{"formula": "amorphous SiO₂ with 4.1 OH per 100 Å² of surface", "case": "reaction [C2H3O2]* + Ru(dmbd)(CO)3 → [C2H3O2]Ru(dmbd)(CO)2* + CO (Ru(dmbd)(CO)3 = tricarbonyl(2,3-dimethylbutadiene)ruthenium) at a full inhibitor layer of acetic acid (bound by AcOH + OH* → C2H3O2* + H2O; 3.4 per nm²), 1.45 nm² cell", "xc": "rev-vdW-DF2//r2SCAN+rVV10", "remark": "not checked against measurements; an unconfirmed saddle; one patch of a glass that a learned potential made; the slab has a lower form", "ΔE‡ relative to the separated reactants [eV]": 1.03, "activation barrier from the adsorbed state [eV]": 1.66}